First-principles data

compound	system	functional	remark	bond length F-Hf (to the surface) [Å]	height above the adsorbate-free surface's top heavy atom [Å]
bare monoclinic HfO2(-111)	F atom (bonded to Hf of the surface) of reacted SiMe3F (split into C3H9Si (on O) and F (on Hf)), coverage 0.76 per nm²	r2SCAN+rVV10	other products may be lower	2.02	0.4